According to LDA, trigonal ZnTlLiSe2 (space group P3m1) has an incompressibility of 44 GPa. According to PET-MAD-S 1.6+D3(BJ) (machine-learned potential), triclinic Y2CBrCl (space group P1) has an incompressibility of 35 GPa. At the SevenNet-l3i5 (machine-learned potential) level, Pd2Rh2Ni (space group Cm) shows an incompressibility of 219 GPa. According to MACE-MPA-0 (machine-learned potential), GdBiS3 (space group Cm) has an incompressibility of 27 GPa. According to rigid-ion Morse (force field), orthorhombic Mg2SrO3 (space group Immm) has an incompressibility of 111 GPa. At the PBEsol level, Rh2AgGa2 (space group P4/mbm) shows an incompressibility of 177 GPa. At the PBEsol level, tetragonal Au5Pd4 (space group I4/mmm) shows an incompressibility of 189 GPa. According to PET-OMat-S (machine-learned potential), monoclinic NiGeP3 (space group Cc) has an incompressibility of 97 GPa. According to PET-OMAD-S (machine-learned potential), tetragonal CuAgLa2 (space group P4/mmm) has an incompressibility of 59 GPa. At the EAM (force field) level, tetragonal CuPd3Pt2 (space group P4/mmm) shows an incompressibility of 200 GPa. According to PET-OMat-S (machine-learned potential), triclinic Ni3PdFe (space group P-1) has an incompressibility of 176 GPa. At the HSE06 level, Sr2Au3Zn4Sn (space group P-4m2) shows an incompressibility of 57 GPa. At the PBEsol level, rhombohedral Zn3MgSe3Te (space group R3m) shows an incompressibility of 55 GPa. According to PET-OMAD-S (machine-learned potential), rhombohedral BiSb7 (space group R3m) has an incompressibility of 41 GPa. According to PBEsol, trigonal Al5Co (space group P-3m1) has an incompressibility of 101 GPa. According to MACE-MPA-0 (machine-learned potential), monoclinic Al4Ga6ScYN12 (space group C2) has an incompressibility of 160 GPa. At the PBEsol level, orthorhombic Cd2Mg2S3Se (space group Amm2) shows an incompressibility of 57 GPa. According to PET-OMat-S (machine-learned potential), rhombohedral CrCsSe2 (space group R3m) has an incompressibility of 41 GPa. At the SevenNet-l3i5 (machine-learned potential) level, Zr8N3O2 (space group C2/m) shows an incompressibility of 186 GPa. According to PET-OMat-S (machine-learned potential), monoclinic Sc2Se3 (space group P2_1/m) has an incompressibility of 39 GPa. According to PBEsol, cubic SnAuSb (space group F-43m) has an incompressibility of 79 GPa. According to PET-MAD-S 1.6 (machine-learned potential), Ta3As (space group I-4) has an incompressibility of 190 GPa. At the PET-OMat-S (machine-learned potential) level, orthorhombic Pt3NiPd2Si4 (space group Amm2) shows an incompressibility of 176 GPa. According to PBEsol, rhombohedral Al5Ga3As6Sb2 (space group R3m) has an incompressibility of 64 GPa.